Computed values

Crystal & Symmetry & System & Method & Remark & Result \\
\hline
the gas-phase dissociative electron attachment e⁻ + SiH2(C2H4) → SiH(C2H4) + H⁻ & - & - & PBE0-D3(BJ)//ωB97X-D3(BJ) & not checked against measurements & thermodynamic threshold energy at 0 K 3.14 eV \\
AlMe2Cl adsorbed on graphite(0001) & - & molecular adsorption, coverage 0.77 nm⁻² & RPA@PBEsol//r²SCAN+rVV10 & not checked against measurements; counts from the monomer, though the vapour can be largely dimers & adsorption energy E$_{ads}$ (negative = exothermic) -0.45 eV \\
α-Al2O3 & R-3c & Cl on O's site next to a vacancy of Al, charge -1, spin 1/2, about C1 symmetry, nucleus: Al with 6 O at 1.76 to 2.08 Å, 1.95 Å from the atom with the most spin & DD-PBE0 on HSE06 geometries & - & ²⁷Al quadrupolar coupling constant -5.71 MHz; spin-up minus spin-down electron count in the atom's Voronoi cell -0.006 electrons \\
amorphous Al$_2$O$_3$ film on a β-Ga$_2$O$_3$($\bar{2}$01) substrate & - & O atom (bonded to 3 Ga at 1.83 to 1.95 Å; 2.9 Å from the defect's centre; 3.5 Å into the β-Ga2O3 from the interface) at an O vacancy with added H (charge +1; 1.0 Å into the β-Ga2O3 from the interface) in a stack & HSE06 ΔSCF & atoms' shifts narrowly missed their lab check; one small model of the interface; the glass has partly ordered & ΔBE (O 1s, same atom, with defect minus without) 0.38 eV \\
amorphous In-Ga-Zn-O (In:Ga:Zn = 1:3:6) & - & O atom (bonded to 1 Ga and 2 Zn; to 1 Ga and 3 Zn without the defect; 2.74 Å from the defect) at an O vacancy (charge +2; the missing O was bonded to 1 Ga and 3 Zn; nearest metals Zn at 2.0 Å, Zn at 2.5 Å, Zn at 2.7 Å, Ga at 2.8 Å and Ga at 3.1 Å) & r²SCAN & not checked against measurements; a learned potential made the glass; includes a lasting rearrangement of the glass; without the cell's charged background, about 0.2 eV higher per unit of positive charge; with the core hole its sign may differ & O 1s binding energy shift without final-state effects, relative to the O average in the defect-free film -0.31 eV; initial-state O 1s core-level shift (CLS) from the same atom's binding energy in the pristine structure -0.24 eV \\
hydroxylated m-ZrO$_2$($\bar{1}$11) slab carrying 4.5 bridging OH per nm² & - & reaction [C6H6N]* + Ru(tmm)(CO)3 → [C6H6N]Ru(tmm)(CO)2* + CO (Ru(tmm)(CO)3 = tricarbonyl(trimethylenemethane)ruthenium) at a full inhibitor layer of aniline (bound by aniline + OH* → C6H6N* + H2O; 2.3 per nm²), less one molecule per cell,, surface cell area 1.33 nm² & rev-vdW-DF2//r²SCAN+rVV10 & not checked against measurements; the separated products may be too high & net reaction energy with reactants and products at infinite separation 1.03 eV \\
CCHCHC* dissociation into CHCHC* and C* on Ir(111) with 3.9 preadsorbed O atoms per nm² & - & supercell area of 1.03 nm² & harmonic transition-state theory on r²SCAN+rVV10//rev-vdW-DF2 & the same calculation in rev-vdW-DF2 missed its lab check on clean surfaces' barriers & log₁₀ of the forward rate constant k$_f$ (s⁻¹) at 200 °C -5.2; log₁₀ of the forward rate constant k$_f$ (s⁻¹) at 300 °C -2.0; log₁₀ of the forward rate constant k$_f$ (s⁻¹) at 400 °C 0.3; 300 °C reverse rate constant per site at unit coverages, log10(k/s⁻¹) 4.3 \\
amorphous SiO$_2$ with 4.1 OH/nm² & - & reaction [CHO2]* + MoO2Cl2 → Cl* + [CHO2]MoO2Cl at a full inhibitor layer of HCOOH (bound by HCOOH + OH* → CHO2* + H2O; 4.1 per nm²), surface cell area 1.45 nm² & optB88-vdW//r²SCAN+rVV10 & not checked against measurements; one patch of a glass that a learned potential made; the slab has a lower form & reaction energy to the adsorbed products, relative to the separated reactants -0.33 eV; net reaction energy with reactants and products at infinite separation 0.43 eV \\
interstitial oxygen at the (113)[1$\bar{1}$0] Σ11 symmetric tilt grain boundary of fluorite CoSi$_2$ & - & lowest-energy interstitial site, one solute atom per 0.94 nm² & r²SCAN & not checked against measurements & energy change on segregation from an interstitial site in bulk CoSi$_2$ (negative if energetically favourable) -1.16 eV \\
an O vacancy with added N near the interface of amorphous Al2O3 on amorphous InGaZnO4 & - & 0.6 Å into the amorphous Al2O3 from interface 1 & r²SCAN & one site in one model; a lower structure may be missing; a lower electronic state wasn't relaxed; includes a wider rearrangement of the stack; not checked against measurements & binding energy of N relative to a free N atom (positive if bound), Fermi level at the VBM of amorphous InGaZnO$_4$ 1.64 eV \\
gaseous TaMeCl & - & name: chloro(methyl)tantalum & r²SCAN-D4//ωB97X-D3(BJ) & not checked against measurements; a ground state's spin is unsure & vertical IE 7.33 eV; adiabatic IE 6.92 eV; vertical electron affinity 0.84 eV; adiabatic electron affinity EA_ad 0.89 eV; anion vertical detachment energy 1.09 eV \\
a Si dangling bond (backed by three Si) near the interface of SiO2 on Si0.75Ge0.25(001) strained to Si & - & 0.8 Å into the Si0.75Ge0.25 from interface 2, total charge 0, reaction: Si-H + HF → Si-F + H2 & HSE06 & one path at one site in one model; not checked against measurements & initial state (IS) energy with the noninteracting neutral passivated defect and HF gas molecule as the reference 0.15 eV; E$_{TS}$ − [E(neutral passivated site) + E(HF, gas)] 1.66 eV; ΔE of the final state (reference: passivated site alone at q = 0 and free HF) -0.12 eV; E(separated products) − E(separated reactants) -0.72 eV \\
thermal ALD of CuAl2 on Al-terminated θ-CuAl2(001) from [CuCl]3, then Al(C2H5)3 & - & doses: 10 Pa for 2 s then 100 Pa for 10 s, with 5 s purges & a mean-field microkinetic model on r²SCAN+rVV10//rev-vdW-DF2 (worse than guessing on published processes) & this model missed its lab check; growth from the precursor alone may be false; saturation is unsure, as dense layers rebuild the surface; no growth of CuAl2, with solid C favoured; that may be false, as this functional puts deposition too far uphill; not yet steady & net Al deposition per ALD cycle at 100 °C 0.00 atoms/nm²; net Cu deposition per ALD cycle at 100 °C 0.051 atoms/nm² \\
reaction Mo(N(CH3)2)3* → Mo(N(CH3)2)2* + N(CH3)2* on Mo/N-terminated β-Mo2N(001) & - & - & r²SCAN+rVV10//rev-vdW-DF2 & this method puts whole depositions too far uphill & reaction energy with each species adsorbed separately 0.04 eV \\
gas-phase dissociation BCl2(NMe2) → BCl(NMe2) + Cl & - & - & CCSD(T)//ωB97X-D3(BJ) & not checked against measurements & energy required to break the bond at T = 0 K 5.12 eV \\
(110) surface of niobium carrying 0.8 Cl per nm² on the terrace & - & etch step *Nb + *Cl → NbCl(g) (the Nb is an adatom, and takes Cl from the terrace), 1.23 nm² supercell & transition-state theory on rev-vdW-DF2//r²SCAN+rVV10 & not checked against measurements; its electronic state is in doubt; the products lie above the transition state; the saddle may be that of another motion & log10 of the barrier-crossing rate constant in s⁻¹ at 25 °C 5.6; log10 of the barrier-crossing rate constant in s⁻¹ at 250 °C 8.6; log10 of the barrier-crossing rate constant in s⁻¹ at 600 °C 10.2 \\
zinc blende boron monophosphide & - & O atom occupying a P lattice site (O$_\text{P}$), charge state -1, O relaxed off-center & r²SCAN & - & on-site IFC of O (softest axis) 4.8 eV/Å²; intermediate principal value of the onsite force-constant tensor Φ$_{ii}$ of the oxygen atom 9.1 eV/Å²; on-site force constant of O along the stiffest direction 31.1 eV/Å² \\
amorphous InGaZnO4 of low density (5.24 g/cm³) & - & O atom (neighbours Zn at 2.05 Å (which has 4 O), Zn at 2.07 Å (3 O), In at 2.11 Å (5 O), In at 2.18 Å (6 O); 2.71 Å from the defect) at an O vacancy holding two H (charge +1; as two H on metals; the missing O was bonded to 2 Ga and 2 Zn; nearest metals Ga at 1.8 Å, Zn at 2.1 Å, Ga at 2.7 Å, Zn at 3.0 Å and Zn at 3.6 Å) & LAK on r²SCAN geometries & a learned potential made the glass; the structure isn't a minimum in HSE06; this form is never the stable one in HSE06 & ¹⁷O isotropic hyperfine coupling constant -17.8 MHz; ¹⁷O hyperfine tensor eigenvalue closest to zero -6.5 MHz; oxygen-17 principal hyperfine parameter A of intermediate magnitude -6.7 MHz; ¹⁷O hyperfine coupling A$_{zz}$ (largest-magnitude principal value) -40.1 MHz \\
bare Pt(111) slab & - & reaction Mo(C6H6)2 → C12H11Mo* + H* (by C-H scission), surface cell area 1.07 nm² & optB88-vdW//r²SCAN+rVV10 & not checked against measurements; its electronic state is in doubt & reaction energy from the separated reactants to the adsorbed products, with the surface annealed -2.47 eV \\
trigonal yttrium oxide fluoride & - & S atom occupying an O lattice site (S$_\text{O}$) & HSE06 & - & nearest-neighbour S–Y distance, charge state -1 2.51 angstrom; off-centre displacement of the S atom at charge -1 0.33 angstrom; nearest-neighbour S–Y distance, charge state -2 2.51 angstrom; off-centre displacement of the S atom at charge -2 0.35 angstrom; nearest-neighbour S–Y distance, charge state -3 2.53 angstrom; off-centre displacement of the S atom at charge -3 0.38 angstrom \\
Ni impurity at the hcp Ru (11$\bar{2}$2)[1$\bar{1}$00] symmetric tilt GB & - & on Ru sites, solute coverage 1.06 atoms/nm² & PBEsol + Landauer transport & the same calculation in r2SCAN missed its lab check on pure metals' clean boundaries; may not be converged & solute contribution to the specific grain boundary resistance 0.034 fΩ m²; specific resistance 0.428 fΩ m²; average probability of electron reflection 41.7 %; ballistic Landauer conductance per unit area 0.9749 ×10¹⁵ S/m² \\
isolated neutral Ne–Hf diatomic system & - & lowest state found, referenced to the free atoms & scalar-relativistic MP2 & not checked against measurements; lacks spin-orbit coupling, which matters here & energy relative to the separated atoms at R = 1 Å 74.86 eV; energy relative to the separated atoms at R = 1.1 Å 48.50 eV; energy relative to the separated atoms at R = 1.2 Å 31.43 eV; energy relative to the separated atoms at R = 1.3 Å 20.34 eV; energy relative to the separated atoms at R = 1.4 Å 13.20 eV; energy relative to the separated atoms at R = 1.5 Å 8.686 eV \\
cation-codoped polar orthorhombic Hf$_{0.5}$Zr$_{0.5}$O$_2$ containing Lu (6.25% of cation sites) and Ta (6.25% of cation sites) & - & zero external stress, random alloy modelled by one Hf$_{14}$Zr$_{14}$Lu$_2$Ta$_2$O$_{64}$ SQS & r²SCAN+rVV10 & not checked against measurements & calculated band gap E$_g$ (counting any defect levels) 4.18 eV \\
indium monophosphide & - & Pd atom occupying an In lattice site (Pd$_\text{In}$) & r²SCAN+rVV10 with HSE06 band edges & - & zero-phonon line for hole capture in charge state -1 0.71 eV; lattice relaxation energy for hole capture by the -1 charge state 0.08 eV; FWHM at room temperature of the luminescence from hole capture by a centre of charge -1 0.15 eV \\
Σ3 (111)[1$\bar{1}$0] symmetric tilt CSL boundary in CsCl-type IrAl with Ir substituted by Cl & - & lowest-energy site, one solute atom per 0.62 nm² & r²SCAN & - & shortest Cl-Ir distance from the solute 2.26 angstrom; shortest Cl-Al distance from the solute 2.31 angstrom; net atomic charge of the Cl solute (Bader) -0.88 e; Voronoi polyhedral volume of the Cl solute atom 17.6 Å^3 \\
dissociation step CF$_3$CO(ad) → CF$_3$(ad) + CO(ad) on Rh(111) precovered with 4.0 × 10¹⁴ CO/cm² & - & supercell area of 1.01 nm² & harmonic transition-state theory on rev-vdW-DF2 & this method missed its lab check on clean surfaces' barriers & log₁₀ of the forward rate constant k$_f$ (s⁻¹) at 200 °C -1.1; log₁₀ of the forward rate constant k$_f$ (s⁻¹) at 300 °C 1.4; log₁₀ of the forward rate constant k$_f$ (s⁻¹) at 400 °C 3.2; 300 °C reverse rate constant per site at unit coverages, log10(k/s⁻¹) -6.5 \\
otherwise clean Si(001)-2×1 with one C atom substituted at the nearest equivalent top-layer site that is not bonded to the site & - & reaction GeH3* → GeH2* + H* (decomposition of an adsorbed fragment; the group's H moves to a surface Si atom that is three or more bonds from its site, and its Ge atom bonds to a surface Si atom that is bonded to its site) at the two atoms of one dimer (Si-GeH3 and Si-H), 2.36 nm² supercell & HSE06-D3(BJ)//r²SCAN+rVV10 & r2SCAN+rVV10 missed its lab check on barriers; a bare dimer is flat rather than buckled in some state; a higher saddle may lie on the way; a spin crossing wasn't calculated; a structure isn't fully relaxed & activation energy 0.86 eV; backward reaction barrier 0.84 eV \\
Zn-on-Li substitutional defect at the 180° ferroelectric domain wall parallel to (11$\bar{2}$0) in R3c LiNbO$_3$ & - & Y-type wall, q = +1, defect at (0.25, 0.25, 0.25) in the rhombohedral cell of the paraelectric parent, 82 Å² of wall per defect & r²SCAN+rVV10 & not checked against measurements; uncorrected for its images' field, which can attract the wall & defect-to-DW binding energy (positive means attraction) 0.007 eV; unsigned energy difference of the defect between the two domains 0.001 eV \\
bilayer of WSSe (S-W-Se from the bottom) on MoSe2 with its upper layer shifted 5/12 of the cell's long diagonal from AbA AbA stacking & - & sites lettered from the bottom, anions in capitals, strained to a common lattice, AbA BcB is at 1/3 & r²SCAN+rVV10 & not checked against measurements & ΔE relative to AbA BcB stacking 9.42 meV per unit cell; interlayer separation measured between the facing planes of atoms 3.227 angstrom; electrostatic potential offset between vacuum plateaus (top minus bottom) 630.7 mV \\
gas-phase dissociation BCl3(NCMe)⁺ → BCl2(NCMe)⁺ + Cl & - & NCMe: acetonitrile & ωB97M-V//ωB97X-D3(BJ) & not checked against measurements & dissociation energy at 0 K 0.43 eV \\
bare TiN(100) surface & - & reaction BuNH2 → C4H10N* + H* (by C-H scission, on the surface's metal atoms; BuNH2 = butylamine), 1.16 nm² surface unit cell, gas-phase pressure of 10 Pa & transition-state theory on optB88-vdW//r²SCAN+rVV10 & r2SCAN+rVV10 missed its lab check on sticking probabilities & Arrhenius parameter E$_a$ for the rate constant from the adsorbed state at 250 °C 1.62 eV; log10(k/s⁻¹) from the adsorbed state at 250 °C -3.3; log10 of the reverse rate constant in s⁻¹ at 250 °C 3.4; log10 γ (γ = reaction probability per collision) at 250 °C -9.5 \\
InGaZnO$_4$ (space group R3m) doped with 1.4×10²¹ cm⁻³ Ti on 11.1% of the Ga sites & - & Ga and Zn on separate crystal planes, periodically arranged neutral dopants, cell fixed to the undoped r2SCAN one, spin-orbit interaction omitted & r²SCAN & not checked against measurements & mean energy of the Ti d level in the conduction band relative to the VBM 3.65 eV; lowest energy of the titanium d level in the conduction band, referenced to the top of the valence band 3.38 eV; top of the Ti-derived d level resonant in the conduction band, referenced to E$_v$ 4.06 eV; electron filling of the titanium d level resonant with the conduction band 0.0 %; weight on the Ti site of the Ti d level in the CB 73 % \\